When H interstitial in amorphous In-Zn-O (In:Zn = 1:1) (independent structural model 3 with 162 atoms) is calculated with DD-PBE0 + transition-state theory with r2SCAN prefactors (remark: a learned potential made the glass; the activation energy is too high, to judge by measurements), the Ea of defect diffusion in charge state +1, 100–400 °C is 1.04 eV and the log10 of the pre-exponential factor of the diffusion coefficient in cm²/s, q = +1, from 100 to 400 °C is -1.4.

When (2×2)-O/Ru(0001) (1/4 ML O, hcp) with an additional 7.9 Cl nm⁻² adsorbed (1.01 nm² slab cell) is calculated with rev-vdW-DF2//r2SCAN+rVV10 (remark: r2SCAN+rVV10 missed its lab check on level shifts), the work function is 6.06 eV and the Φ(modified) − Φ(unmodified) is 0.62 eV.

When Mo diffusion via vacancies in cubic ScAl3 (Pm-3m, No. 221) (replacing aluminum, with an aluminum-site vacancy as its partner) is calculated with optB86b-vdW on r2SCAN geometries (remark: not checked against measurements; activation energies built on it missed their lab check), the migration barrier in all three dimensions is 1.89 eV and the highest saddle-point energy for solute jumps, relative to the most stable solute–vacancy pair is 1.89 eV.

We ran ωB97M-V/SMD//B3LYP-D4 with no outer waters on the aqueous conversion of [WO2(C4H4O6)(OH)]⁻ (distorted octahedral, singlet, ligand bound by 1 alcohol O and 2 carboxyl O, protonated at alcohol O and carboxyl O) to [WO2(C4H4O6)(OH)]⁻ (trigonal bipyramidal, singlet, ligand bound by 1 alcohol O and 1 carboxyl O, protonated at alcohol O and carboxyl O) (ligand, in any protonation state: L-tartrate) (remark: not checked against measurements) and found that its change in standard Gibbs free energy at 25 °C is 1.5 kJ/mol.

We ran HSE06 ΔSCF on r2SCAN geometries on an In atom (neighbours O at 2.12, 2.17, 2.20 and 2.33 Å; H at 1.73 Å; nearest metal Zn at 3.02 Å; 1.73 Å from the defect) at an O vacancy holding one H (charge -1; as H on metal; the missing O was bonded to 3 In; nearest metals In at 2.1 Å, In at 2.1 Å, In at 2.3 Å, In at 3.5 Å and Zn at 3.5 Å) in amorphous indium zinc oxide with an atomic In:Zn ratio of 1:5 (remark: not checked against measurements; a learned potential made the glass; it may ionize in a larger cell; metals trap two of the electrons, and in HSE06 such forms are almost never as stable as charge +1; without the cell's charged background, about 0.2 eV higher per unit of positive charge) and found that its In 3d chemical shift in binding energy, referenced to the average of all In sites in the defect-free film is -0.04 eV.

When interstitial O in amorphous In-Ga-Zn oxide (In:Ga:Zn = 1:1:2) (at a site where it rests at charge 0 as a peroxide ion, with O bonded to Ga at 2.13 Å, Zn at 2.16 Å, In at 2.22 Å, and O bonded to Ga at 1.91 Å, Zn at 2.10 Å, Zn at 2.11 Å) is calculated with r²SCAN (remark: a learned potential made the glass; not checked against measurements, and a related check on crystals missed; a single hole may be bound too weakly; one site in one model; includes a lasting rearrangement of the glass), the effective correlation energy U_eff is -0.22 eV.

When a Ga atom (neighbours O at 1.80, 1.81 and 1.86 Å; H at 1.67 Å; nearest metal Zn at 3.05 Å; 1.67 Å from the defect) at an O vacancy holding two H (charge +2; as one H on metal and a hydroxyl; the missing O was bonded to 2 In, 1 Ga and 1 Zn; nearest metals Ga at 1.9 Å, Zn at 2.1 Å, In at 2.3 Å, In at 2.5 Å and Zn at 3.3 Å) in a-InGaZnO4 (cooling rate 3 K/ps) is calculated with LAK on r2SCAN geometries (remark: such values missed their lab check; a learned potential made the glass; the sign means little, as η is near 1), the C_Q (e²qQ/h) of ⁷¹Ga is 14.2 MHz and the quadrupolar asymmetry parameter ηQ is 0.94.

We ran r²SCAN on an O–N defect pair (O_i–N_i) in 4H-SiC (4H polytype, charge -1, Cs symmetry, local vibrational mode: the 3rd highest of 5) (remark: may lie within the host's longitudinal optical band) and found that its vibration angle of the defect's O atom with respect to the c-axis is 37 degrees.

When the reaction PH3(g) → PH2* + H* (dissociative adsorption) at two bonded surface atoms (bare Si and bare Si) on Si(110) with H termination away from the reaction site (in-plane supercell area 1.25 nm²) is calculated with transition-state theory on RPBE//r2SCAN+rVV10 (remark: r2SCAN+rVV10 missed its lab check on barriers), the log10 of the gas-surface reaction rate in s⁻¹ per free site at a reactant gas pressure of 1 Torr and 400 °C is 1.2, the log10 of the gas-surface reaction rate in s⁻¹ per free site at a reactant gas pressure of 1 Torr and 600 °C is 1.4, the log10 of the gas-surface reaction rate in s⁻¹ per free site at a reactant gas pressure of 1 Torr and 800 °C is 1.6, the log10 of the gas-surface reaction rate in s⁻¹ per free site at a reactant gas pressure of 1 Torr and 1000 °C is 1.8, the log10 k_ads→TS (k in s⁻¹) at 400 °C is 9.3 and the log10 k_ads→TS (k in s⁻¹) at 600 °C is 10.1.

We ran HSE06 on r2SCAN geometries on the metal atom (of those within 4 Å) whose 1s level changes most at interstitial H (charge +1) in amorphous indium zinc oxide with an atomic In:Zn ratio of 1:2 (remark: such values missed their lab check; a learned potential made the glass; some sites aren't minima in HSE06; some sites include a lasting rearrangement of the glass) and found that its arithmetic mean of the unsigned ⁶⁷Zn quadrupole couplings C_Q (eQV_zz/h) at 4 such zinc sites is 24.2 MHz, its 4-site minimum of the magnitude of C_Q = eQV_zz/h for Zn-67 where the atom in question is Zn is 16.7 MHz, its greatest magnitude of C_Q = e²qQ/h for ⁶⁷Zn among 4 sites where the species is Zn is 34.9 MHz and its site-to-site variation in the absolute ⁶⁷Zn quadrupole coupling constant C_Q (1σ, 4 zinc sites) is 8.3 MHz.

We ran rev-vdW-DF2 on an ordered monolayer of the carboxylic acid C12H24O2 (R-COOH → RCOO* + ½ H2, R = undecyl) on clean Co(0001) (Γ = 4.76 molecules nm⁻², 1/cell) (remark: not checked against measurements) and found that its ΔE_rxn per molecule (vs uncoated surface + gas, negative if favourable) is -1.90 eV, its grafting energy per unit area from the vapour onto the ungrafted surface (negative = favourable) is -9.1 eV/nm² and its substrate work function before coating is 5.23 eV.

When the gas-phase dissociation SnH2Et2⁻ → SnH2Et⁻ + C2H5 is calculated with ωB97M-V//ωB97X-D3(BJ) (remark: not checked against measurements; the ion is at best metastable), the fragmentation energy at 0 K is 0.34 eV.

We ran detailed balance with unit sticking on r2SCAN+rVV10//rev-vdW-DF2 on the acetylacetonate species Zn(C2H5)(acac) adsorbed on the (110) face of molybdenum (acac: acetylacetonate) (remark: the same calculation in rev-vdW-DF2 missed its lab check on binding energies; some starts fell apart, so it may be short-lived) and found that its log10 k_des (s⁻¹) at 200 °C is -22.8, its log10 k_des (s⁻¹) at 300 °C is -15.4 and its log10 k_des (s⁻¹) at 400 °C is -10.2.

When a surface O atom (bonded to H and Si, and to In of the adsorbate; 3.4 Å below the adsorbate-free surface's top heavy atom) beside intact adsorbed InMe3 on α-cristobalite SiO2(101) with OSiMe3 and OH coverages of 2.4 and 2.4 nm⁻² (θ = 0.61 nm⁻²) is calculated with HSE06 ΔSCF on r2SCAN+rVV10 geometries (remark: its lab check passed, but had no case like this; one of several forms of this termination), the O 1s binding energy (referenced to the vacuum level of the adsorbate-free surface, calibrated to one measured line) is 538.19 eV and the O 1s binding energy shift relative to the substrate peak is 0.96 eV.

When the gas-phase reaction Hf(NMe2)3(StBu) → Hf(NMe2)3(SH) + Me2C=CH2 is calculated with ωB97M(2)//PBE0-D3(BJ) (remark: not checked against measurements), the ΔrH(298 K) is 67.9 kJ/mol.

We ran CCSD(T)//ωB97X-D3(BJ) on the dissociation of gaseous SiH(NH2) into SiH and NH2 (remark: not checked against measurements) and found that its ΔE_diss(0 K) is 4.50 eV.

We ran ωB97M-V//r2SCAN+rVV10 on the reaction Hf(NMe2)4 → HfC8H24N4(H)* (in which the surface's O-H bond parts, with what it took from the surface in brackets; Hf(NMe2)4 = tetrakis(dimethylamido)hafnium) at a full inhibitor layer of pyrrole (bound by pyrrole + OH* → C4H4N* + H2O; 3.3 per nm²) on amorphous HfO2 film surface with an areal OH density of 6.7/nm² (in-plane cell area 1.19 nm²) (remark: not checked against measurements; one patch of a glass that a learned potential made) and found that its E(adsorbed products) − E(separated reactants) is -2.04 eV.

When gaseous SnMe2F (name: fluorodimethyltin) is calculated with ωB97M-V//ωB97X-D3(BJ), the hole-orbital RMS radius (vertical ionisation) is 1.9 Å.

When the gas-phase reaction MoOF4 + Si(OOH)(OSiH3)3 → MoO(OOSi(OSiH3)3)F3 + HF (second reactant: a molecular model of a hydroperoxide; surface modeled: silica) is calculated with r2SCAN-D4//ωB97X-D3(BJ) (remark: not checked against measurements; the new group bends back onto the metal, which a surface may not allow), the reaction enthalpy ΔHr (298 K) is 3.0 kJ/mol.

When an O atom (bonded to 4 In; 3.29 Å from the defect) at interstitial H (charge -1; as a hydroxyl; nearest metals In at 2.7 Å, In at 2.8 Å, In at 2.9 Å, In at 3.0 Å and In at 3.1 Å) in amorphous In2O3 is calculated with r²SCAN (remark: such values missed their lab check; a learned potential made the glass; it may ionize in a larger cell; metals trap two of the electrons, and in HSE06 such forms are almost never as stable as charge +1), the oxygen-17 quadrupolar coupling C_Q is -2.04 MHz and the quadrupolar asymmetry parameter ηQ is 0.57.

When hexagonal CsC8 (P6/mmm, No. 191) (r2SCAN-relaxed structure) is calculated with PBEsol + Boltzmann transport with a constant mean free path (remark: the same calculation in r2SCAN missed its lab check; so anisotropic that a polycrystal's value can lie far from the mean), the Hall carrier density at 295 K from the absolute value of the average Hall coefficient is 1.17 ×10²² cm⁻³ and the ratio of Hall mobility to mean free path (in nm) at 295 K is 2.42 cm² V⁻¹ s⁻¹.

We ran r²SCAN on the Σ = 5 (310) symmetric tilt boundary about [001] in fcc copper decorated with substitutional lead (40-site bicrystal (narrowest width 3.6 Å, GBs 12 Å apart) with one Pb per 0.20 nm² of GB, stretched normal to the GB plane at 0 K with the lateral cell vectors frozen, strain defined with respect to the clean GB cell's length) (remark: not fully relaxed) and found that its largest inscribed sphere radius at 21% strain, with atoms treated as points is 2.6 Å and its largest lateral slip between neighbouring atoms (at 21% strain) is 2.3 Å.

When the 180-degree domain wall lying in (010) in ferroelectric Pca21 ZrO2 (wall model: tetragonal pattern reversed, polar layers in register (local Pbca symmetry), ε_biaxial = +2% across the polar axis) is calculated with r2SCAN+rVV10, the mean bond distance around Zr atoms in the domain interior is 2.181 Å, the mean Zr bond length at the domain wall is 2.177 Å and the Zr mean bond length (moving domain wall, transition state) is 2.226 Å.

When o-HfO2 (Pca2₁, polar) with 1.56% of O sites vacant and uncompensated ((111) epilayer, biaxial strain ε∥ = 0%, cell contents Hf32O63) is calculated with HSE06 on r2SCAN+rVV10 geometries (remark: not checked against measurements), the theoretical energy gap (counting any defect levels) is 2.76 eV.